Computed values

[DFT (PBEsol)] cubic cesium hexabromouranate(IV) (Fm-3m), (111) face, film 12.7 angstroms in thickness: valence band maximum below the vacuum level = 4.07 eV